Calculated properties

## zinc zirconium oxide (ZnZrO3) (R3c), In dopant on a Zn site, 1 in 8
DFT-LDA results
remark: doubtful
net spin moment of the cell: 0.481 μB
largest spin moment on one atom: 0.169 μB